Calculated properties

We ran vdW-DF on the (1 1 0) facet of CsBaIrH6 [F-43m, #216] (8.8 Å thin film) and found that its E_vac − E_VBM is 3.79 eV.
We ran HISS on the (100) surface of Sr2AlBiO6 [I4/m] (8.3 Å film) and found that its E_vac − E_VBM is 7.15 eV.